Relaxed structures from a DFT study of Sb on N's site in AlN (P63mc)

They can include metastable forms and reference structures, such as a clean host or a free molecule. Learned potentials proposed many of the starting structures, and made any amorphous part.

A periodic cell (Al80N79Sb), relaxed in HSE06:
160
Lattice="-12.4285 0 0 6.2142 -5.3817 9.9579 -1.5536 13.4542 0" pbc="T T T"
Al -12.429 1.792 0.016
Al -9.317 1.785 0.005
Al -6.222 1.803 0.025
Al -3.109 1.813 0.031
Al -7.772 4.485 0.003
Al -4.663 4.486 0.011
Al -1.554 4.486 0.001
Al -6.212 7.166 0.01
Al -3.113 7.166 0.01
Al -7.774 9.871 0.023
Al -1.549 9.871 0.021
Al -12.424 12.561 0.02
Al -9.327 12.558 0.024
N -10.874 4.392 1.741
N -9.243 7.226 1.741
N -0.081 7.226 1.74
N -10.87 -0.903 1.912
N -7.772 -0.903 1.917
N -4.656 -0.884 1.896
N -1.564 -0.896 1.892
N -9.317 1.779 1.9
N -6.222 1.801 1.919
N -3.108 1.81 1.921
N 0 1.781 1.907
N -7.783 4.493 1.91
N -4.663 4.484 1.912
N -1.54 4.494 1.909
Al -10.876 6.281 1.865
N -6.209 7.174 1.899
N -3.115 7.176 1.899
N -10.876 9.849 1.906
N -7.764 9.876 1.911
N -4.663 9.873 1.892
N -1.558 9.874 1.909
Al -10.872 0.89 2.493
Al -7.767 0.89 2.497
Al -4.661 0.907 2.492
Al -1.561 0.894 2.484
Al -9.339 3.581 2.484
Al -6.225 3.596 2.503
Al -3.099 3.602 2.505
Al 0.017 3.584 2.486
Al -7.778 6.298 2.486
Al -4.662 6.281 2.486
Al -1.546 6.299 2.486
Al -9.313 8.959 2.49
Al -6.211 8.97 2.48
Al -3.112 8.973 2.482
Al -0.012 8.959 2.492
Al -10.877 11.645 2.5
Al -7.758 11.669 2.485
Al -4.666 11.663 2.483
Al -1.562 11.668 2.481
Sb 1.551 6.274 4.27
N -9.323 -1.807 4.397
N -6.181 -1.754 4.387
N -3.121 -1.791 4.389
N -0.025 -1.751 4.381
N -7.739 0.857 4.394
N -4.658 0.917 4.397
N -1.593 0.872 4.385
N 1.554 0.87 4.396
N -9.275 3.463 4.39
N -0.049 3.466 4.392
N -6.222 3.591 4.403
N -3.102 3.6 4.404
N -7.656 6.299 4.394
N -4.662 6.276 4.379
N -1.668 6.304 4.394
N -6.201 8.976 4.39
N -3.123 8.985 4.393
N -9.246 9.076 4.397
N -0.079 9.076 4.401
Al -7.761 -0.924 4.968
Al -4.649 -0.866 4.982
Al -1.577 -0.897 4.969
Al 1.552 -0.917 4.981
Al -9.286 1.707 4.979
Al -0.038 1.708 4.975
Al -6.214 1.796 4.98
Al -3.11 1.809 4.978
Al -7.79 4.495 4.978
Al -4.663 4.492 4.967
Al -1.533 4.5 4.979
Al -6.149 7.185 4.987
Al -3.175 7.189 4.987
Al 1.552 9.85 4.992
Al -7.712 9.937 4.976
Al -4.666 9.877 4.977
Al -1.608 9.945 4.986
Al 1.553 4.079 5.141
Al -8.986 7.379 5.144
Al -0.338 7.381 5.146
N -6.201 -3.581 6.877
N -3.109 -3.593 6.874
N -0.015 -3.57 6.892
N 3.106 -3.592 6.899
N -7.773 -0.912 6.862
N -4.656 -0.886 6.895
N -1.555 -0.903 6.861
N 1.55 -0.905 6.884
N -6.215 1.794 6.893
N -3.108 1.8 6.893
N -0.002 1.776 6.874
N 3.106 1.775 6.877
N -7.784 4.494 6.881
N -4.662 4.502 6.861
N -1.539 4.498 6.882
N -6.203 7.18 6.891
N -3.12 7.183 6.892
N 1.552 4.395 6.989
N -9.25 7.223 6.992
N -0.074 7.227 6.995
Al -6.223 -1.795 7.448
Al -3.094 -1.804 7.445
Al -7.778 0.875 7.444
Al -1.548 0.881 7.446
Al -6.216 3.611 7.434
Al -3.108 3.614 7.435
Al 1.551 6.279 7.397
Al -0.007 -1.783 7.483
Al 3.104 -1.794 7.474
Al -4.66 0.905 7.476
Al 1.551 0.888 7.474
Al -0.029 3.558 7.518
Al 3.134 3.557 7.519
Al -7.736 6.272 7.525
Al -4.661 6.283 7.486
Al -1.587 6.274 7.527
Al -6.211 8.972 7.479
Al -3.111 8.974 7.483
Al -0.013 9.014 7.531
Al 3.116 9.01 7.526
N -6.243 -1.813 9.329
N -3.078 -1.818 9.326
N -1.527 0.879 9.326
N 4.63 0.879 9.325
N -6.217 3.627 9.32
N -3.107 3.629 9.321
N 1.549 6.278 9.337
N -4.662 -4.483 9.376
N -1.549 -4.489 9.381
N 1.551 -4.458 9.412
N 4.653 -4.466 9.408
N -0.003 -1.789 9.382
N 3.104 -1.786 9.377
N -4.661 0.9 9.422
N 1.551 0.895 9.371
N -0.02 3.577 9.4
N 3.123 3.578 9.4
N -7.757 6.278 9.406
N -4.661 6.283 9.383
N -1.566 6.278 9.408
Al -4.66 -0.981 9.847
Al -6.289 1.841 9.844
Al -3.034 1.842 9.845
Al 1.551 4.489 9.942
Al 0.006 7.181 9.947
Al 3.096 7.175 9.945
Al -4.663 4.486 9.956
